First-principles data

## 4H-SiC, F atom occupying a C lattice site complexed with a vanadium atom occupying a Si lattice site, 4H polytype, charge 0, spin 1, on the hexagonal site of Si and the quasi-cubic site of C, about Cs symmetry, nucleus: C with 3 Si at 1.85 to 1.86 Å and 1 V at 1.99 Å, 1.99 Å from the atom with the most spin
HSE06 results
principal ¹³C hyperfine value (smallest in size): -12.5 MHz
principal ¹³C hyperfine value (middle in size): -12.6 MHz
principal ¹³C hyperfine value (largest in size): -13.9 MHz
core-polarization part of the isotropic ¹³C hyperfine coupling: 2.12 MHz